First-principles data

Within DD-RSH-CAM with spin-orbit coupling, Y2Ge2O7 (space group P21/c) is found to have a computed E$_{g}$^dir − E$_{g}$ (DD-RSH-CAM) of 0.00 eV.
Ca2Pb3O8 (space group R-3m) was studied in DD-RSH-CAM with spin-orbit coupling, where its computed E$_{g}$^dir − E$_{g}$ (DD-RSH-CAM) equals 0.00 eV.
Within DD-RSH-CAM with spin-orbit coupling, La2Sn2O7 (space group P21/c) is found to have a computed E$_{g}$^dir − E$_{g}$ (DD-RSH-CAM) of 0.00 eV.
Ca$_{2}$Pd$_{3}$O$_{8}$ (space group R$\bar{3}$m) was studied in DD-RSH-CAM with spin-orbit coupling, where its computed E$_{g}$^dir − E$_{g}$ (DD-RSH-CAM) equals 0.03 eV.
Ca2Pt3O8 (space group R-3m) was studied in DD-RSH-CAM with spin-orbit coupling, where its computed E$_{g}$^dir − E$_{g}$ (DD-RSH-CAM) equals 0.16 eV.
Within DD-RSH-CAM, calcium scandate (space group Pnma) is found to have a computed E$_{g}$^dir − E$_{g}$ (DD-RSH-CAM) of 0.00 eV.